DFT results

| formula | case | method | remark | result |
|---|---|---|---|---|
| the gas-phase reaction Mo(cyclo[CH2CHCHCHCHCHCH])(CO)2 + Si(OH)2(OSiH3)2 → MoH(cyclo[CH2CHCHCHCHCHCH])(OSi(OH)(OSiH3)2)(CO)2 | second reactant: a molecular model of a geminal silanol; surface modeled: silica | PBE0-D3(BJ)//ωB97X-D3(BJ) | not checked against measurements | ΔH of reaction at 298 K -84.2 kJ mol⁻¹ |
| the gas-phase reaction MoOF3 + NH3 → MoOF2(NH2) + HF | - | ωB97M(2)//PBE0-D3(BJ) | not checked against measurements | enthalpy change of the reaction at 298 K 28.4 kJ mol⁻¹ |
| gas-phase reaction Si(CH3)3(OCH3) + SiH(OSiH3)3 → Si(CH3)3(Si(OSiH3)3) + CH3OH | second reactant: a molecular model of a hydride; surface modeled: silica | PBE0-D3(BJ)//ωB97X-D3(BJ) | not checked against measurements | ΔH of reaction at 298 K 101.5 kJ mol⁻¹ |
| gas-phase reaction WOCl → WCl + O | - | RPBE//PBE0-D3(BJ) | not checked against measurements | molar reaction enthalpy at 298 K 735.8 kJ mol⁻¹ |
| gas-phase reaction WO(OtBu)4 → WO(OH)(OtBu)3 + Me2C=CH2 | - | ωB97M(2)//PBE0-D3(BJ) | not checked against measurements | enthalpy change of the reaction at 298 K 70.5 kJ mol⁻¹ |
| the gas-phase reaction WCl5 + cyclo[NHSiH2NHSiH2] → W(cyclo[NSiH2NHSiH2])Cl4 + HCl | second reactant: a molecular model of a silazane ring of two Si; surface modeled: silicon nitride | PW6B95-D3(BJ)//ωB97X-D3(BJ) | not checked against measurements; a structure keeps a stray imaginary mode; strong spin-orbit coupling is left out | ΔH of reaction at 298 K -46.5 kJ mol⁻¹ |
| gas-phase reaction Rh(cod)Cp → RhCp + cod | cod: 1,5-cyclooctadiene | ωB97M-V//PBE0-D3(BJ) | not checked against measurements; unsure, as CCSD(T) disagrees | molar reaction enthalpy at 298 K 332.6 kJ mol⁻¹ |
| gas-phase reaction Co(CO)4 → Co(CO)3 + CO | - | r2SCAN-D4//PBE0-D3(BJ) | the same calculation in ωB97M-V missed its lab check | molar reaction enthalpy at 298 K 154.0 kJ mol⁻¹ |
| the gas-phase reaction Al(EtCp)(CH3)2 → Al(CH3)2 + EtCp | - | CCSD(T)//PBE0-D3(BJ) | not checked against measurements | molar reaction enthalpy at 298 K 328.5 kJ mol⁻¹ |
| the gas-phase reaction NbOCl3 → NbOCl2 + Cl | - | PBE0-D3(BJ) | not checked against measurements | molar reaction enthalpy at 298 K 436.4 kJ mol⁻¹; ΔS at 298 K and 1 bar 151 J/(mol K) |
| the gas-phase reaction ScCl3 + NH3 → ScCl2(NH2) + HCl | - | r2SCAN-D4//PBE0-D3(BJ) | not checked against measurements | enthalpy change of the reaction at 298 K 92.3 kJ mol⁻¹ |
| the gas-phase ligand exchange Ni(tmeda)Cl2 + AlH3 → NiH(tmeda)Cl + AlH2Cl | tmeda: tetramethylethylenediamine | ωB97M-V//ωB97X-D3(BJ) | not checked against measurements; a ground state's spin is unsure | ΔH of reaction at 298 K 5.4 kJ mol⁻¹; Gibbs free energy change for the reaction at 100 °C and 1 bar -3.3 kJ mol⁻¹; Gibbs free energy change for the reaction at 200 °C and 1 bar -5.8 kJ mol⁻¹; Gibbs free energy change for the reaction at 300 °C and 1 bar -8.3 kJ mol⁻¹; Gibbs free energy change for the reaction at 400 °C and 1 bar -10.8 kJ mol⁻¹ |
| gas-phase oxidative addition Ru(PhEt) + HI → RuH(PhEt)I | PhEt: ethylbenzene | PBE0-D3(BJ)//ωB97X-D3(BJ) (ωB97X-V for some structures) | the same calculation in ωB97M-V missed its lab check on transition metals' reaction enthalpies | ΔH of reaction at 298 K -269.3 kJ mol⁻¹ |
| gas-phase reaction MoO2I → MoOI + O | - | r2SCAN-D4//PBE0-D3(BJ) | not checked against measurements | molar reaction enthalpy at 298 K 630.6 kJ mol⁻¹ |
| gas-phase reaction Hf(NHtBu)(NMe2)3 → Hf(NH2)(NMe2)3 + Me2C=CH2 | - | ωB97M-V//PBE0-D3(BJ) | not checked against measurements | enthalpy change of the reaction at 298 K 69.7 kJ mol⁻¹; free energy change ΔG for the reaction at 298 K, 1 bar 9 kJ mol⁻¹; free energy change ΔG for the reaction at 500 K, 1 bar -34 kJ mol⁻¹; free energy change ΔG for the reaction at 700 K, 1 bar -77 kJ mol⁻¹ |
| the gas-phase reaction HfI4 + Si(OSiH3)3 → HfI3 + SiI(OSiH3)3 | second reactant: a molecular model of an E′ centre, which is a threefold Si with an unpaired electron; surface modeled: silica | PW6B95-D3(BJ)//ωB97X-D3(BJ) | not checked against measurements; strong spin-orbit coupling is left out | ΔH of reaction at 298 K 11.8 kJ mol⁻¹ |